First-principles data

r2SCAN run on Fe2Te3Se [Pm] finished: ΔH_mix relative to FeTe2 (Pnnm) and FeSe2 (Pnnm) = 31.49 meV per atom